First-principles data

Task: estimate the r²SCAN+rVV10 result for one HF molecule on free-standing monolayer h-BN with a ten-atom hole (two fused rings) whose 8 rim atoms each carry one H (relaxed defect has out-of-plane asymmetry, one face labeled upper, at the transition state for passing through it).
Answer: F-H bond length in the molecule 0.943 Å, widening of the opening (mean in-plane move of the nearest atoms away from the guest) 0.02 Å, largest displacement of an atom of the sheet 0.54 Å, deformation energy of the sheet 0.03 eV and net spin moment 0.00 μB

Q: What does r²SCAN+rVV10 give for a single HF molecule on suspended graphene with one H-terminated nanopore (one six-atom ring missing, one H on each of 6 rim atoms) (at the maximum of the minimum-energy path through the sheet)?
A: The F-H bond length in the molecule is 0.941 Å, the widening of the opening (mean in-plane move of the nearest atoms away from the guest) is 0.05 Å, the largest displacement of an atom of the sheet is 1.01 Å, the deformation energy of the sheet is 0.26 eV and the net spin moment is 0.00 μB.